Task: estimate the DFT-r2SCAN result for Y2ReIr3 (space group R-3m) (face: (0 1 2)).
Answer: γ_(012) for the most stable termination 1.59 J/m^2